First-principles data

PBEsol on HSE06 geometries gives a Pt dopant on a Mg site in MgO (charge +1, spin 1/2, about D4h symmetry, nucleus: Mg with 6 O at 2.07 to 2.18 Å, 4.24 Å from the atom with the most spin, mean of 4 alike) (remark: the isotropic part lacks core polarization) an isotropic part of the ²⁵Mg hyperfine tensor of -0.61 MHz and an axial component b of the ²⁵Mg hyperfine tensor (A∥ = A_iso + 2b) of -0.10 MHz.